Al5Sb4Bi [I-4m2], Sn substituting for Bi, 1 in 5 by r2SCAN meta-GGA (remark: doubtful: it includes the strain energy of another functional's geometry) -> substitutional energy 0.78 eV
Zn3Si2GeN6 [P31m], In substituting for Si, 1 in 6 by WC (remark: doubtful: it includes the strain energy of another functional's geometry) -> substitutional energy 2.56 eV
zinc metagermanate ilmenite, Ga$_\text{Ge}$, 1 in 8 by PBEsol+D3 (remark: doubtful: it includes the strain energy of another functional's geometry) -> substitutional energy 1.26 eV
ordered Sn$_{0.5}$Ge$_{0.5}$ [R$\bar{3}$m], Ta$_\text{Sn}$, 1 in 14 by PET-OMat-S (machine-learned potential) -> substitutional energy 2.70 eV
SnSi$_{5}$Ge$_{6}$ [C2], Sb$_\text{Sn}$, 1 in 4 by MACE-MPA-0 (machine-learned potential) -> substitutional energy -0.07 eV
NaLiTaNbO6 [R3], Pb substituting for Na, 1 in 4 by GGA-PBE (remark: doubtful) -> substitutional energy 3.14 eV
Mg4ZnO5 [R-3m], F substituting for O (site 3 of 3), 1 in 20 by SevenNet-l3i5 (machine-learned potential) -> substitutional energy 0.78 eV
ordered In$_{0.75}$Ga$_{0.25}$Te$_{0.5}$Se$_{0.5}$ [P3m1], Br$_\text{Se}$ (next to 3 Ga), 1 in 8 by PBE+D4 (remark: doubtful: it includes the strain energy of another functional's geometry) -> substitutional energy 0.22 eV
CaGaN [P4/nmm], Zr$_\text{Ca}$, 1 in 8 by PET-OMat-S (machine-learned potential) -> substitutional energy -1.68 eV
CdZn3SeSTe2 [Cm], Br substituting for S, 1 in 4 by PET-MAD-S 1.6 (machine-learned potential) -> substitutional energy 0.50 eV
TaVS$_{4}$ [P$\bar{6}$m2], Sb$_\text{Ta}$, 1 in 4 by SevenNet-l3i5 (machine-learned potential) (remark: doubtful: it includes the strain energy of another functional's geometry) -> substitutional energy 4.29 eV
4H-zinc sulfide, Ga$_\text{Zn}$ (site 2 of 2), under +1.6% of biaxial strain in the (0001) plane, 1 in 16 by GGA-PBEsol -> substitutional energy 1.50 eV
ordered Sn$_{0.25}$Si$_{0.75}$O$_{2}$ [C2/m], In$_\text{Si}$ (site 1 of 2), 1 in 9 by MACE-MPA-0 (machine-learned potential) -> substitutional energy 4.66 eV
VNb2CN2 [P-6m2], Sb substituting for V, 1 in 4 by GGA-PBE (remark: doubtful: it includes the strain energy of another functional's geometry) -> substitutional energy 6.30 eV
2H epsilon-gallium selenide, Cd$_\text{Ga}$ (site 1 of 2), 1 in 16 by PBE+D3(BJ) -> substitutional energy 1.09 eV
ordered Ge$_{0.5}$Si$_{0.5}$O$_{2}$ [Cmmm], Cl$_\text{O}$ (next to 2 Ge and 1 Si), 1 in 16 by DFT-LDA (remark: doubtful: it includes the strain energy of another functional's geometry) -> substitutional energy 7.24 eV
zincblende silicon carbide, Sb$_\text{Si}$, 1 in 27 by DFT-LDA -> substitutional energy 4.06 eV
rocksalt titanium carbide, Hf$_\text{Ti}$, 1 in 16 by GGA-PBE -> substitutional energy 0.24 eV
KSrVO$_{4}$ (potassium strontium vanadate) [Pnma], Pb$_\text{Sr}$, 1 in 4 by rSCAN (remark: doubtful: it includes the strain energy of another functional's geometry) -> substitutional energy 4.61 eV
Ir$_{2}$PtNiSi$_{4}$ [Pm], Sb$_\text{Si}$ (site 2 of 4), 1 in 16 by PBE+rVV10L (remark: doubtful: it includes the strain energy of another functional's geometry) -> substitutional energy 1.63 eV
fluorite-type Al$_{2}$Cu, Zn$_\text{Al}$, 1 in 16 by GGA-PBEsol (remark: doubtful) -> substitutional energy 0.50 eV
Hf4CN2 [I-4m2], As substituting for N (site 1 of 2), 1 in 10 by GGA-PBE (remark: doubtful: it includes the strain energy of another functional's geometry) -> substitutional energy 4.11 eV
ordered Mg$_{0.5}$Zn$_{0.5}$O [C2], Ga$_\text{Zn}$ (site 3 of 3), 1 in 9 by r2SCAN meta-GGA (remark: doubtful: it includes the strain energy of another functional's geometry) -> substitutional energy 0.54 eV
PbSi5C6 [Cm], Ge substituting for Si (site 3 of 5), 1 in 10 by PET-OMat-S (machine-learned potential) -> substitutional energy 1.02 eV
WSiC2 [P3m1], Ga substituting for Si (site 2 of 3), 1 in 12 by r2SCAN+D3(BJ)-ATM -> substitutional energy 1.04 eV
chalcopyrite copper indium diselenide [I$\bar{4}$2d], Si$_\text{In}$, 1 in 8 by r2SCAN meta-GGA -> substitutional energy 2.01 eV
GaAlNAs [P3m1], Cd substituting for Al, under -1% of biaxial strain in the (0001) plane (on the ordered crystal's own axes), 1 in 9 by GGA-PBEsol (remark: doubtful) -> substitutional energy 1.92 eV
Ta$_{3}$Ru$_{5}$B$_{2}$ [P4/mbm], Hf$_\text{Ta}$ (8-fold site), 1 in 12 by rev-vdW-DF2 (remark: doubtful: it includes the strain energy of another functional's geometry) -> substitutional energy -0.41 eV
ordered Sc$_{0.4}$In$_{0.4}$Ga$_{0.2}$N [R3m], S$_\text{N}$ (next to 3 In and 3 Sc), 1 in 20 by MACE-MPA-0 (machine-learned potential) -> substitutional energy 1.43 eV
cubic strontium chloride, Br$_\text{Cl}$, 1 in 16 by GGA-PBE -> substitutional energy 0.52 eV
ordered Ge$_{0.75}$Si$_{0.25}$ [R3m], As$_\text{Ge}$ (next to 4 Ge), 1 in 21 by WC (remark: doubtful: it includes the strain energy of another functional's geometry) -> substitutional energy 0.58 eV
Ti$_{2}$TaWN$_{4}$ [P3m1], O$_\text{N}$ (next to 3 Ti and 3 W), 1 in 16 by GGA-PBEsol -> substitutional energy -0.54 eV